- gaseous RuH3⁻, singlet, anion of: ruthenium trihydride: ωB97X-D3(BJ) (remark: a ground state's spin is unsure) central atom–ligand distance d(Ru–H) 1.613 Å, H–Ru–H interatomic angle 102 degrees
- gaseous RuHCl3⁺, doublet, rearranged, cation of: trichlorohydridoruthenium: ωB97X-D3(BJ) (remark: a ground state's spin is unsure) internuclear separation R(Ru–H) 2.808 Å, shortest Ru–Cl interatomic distance 2.130 Å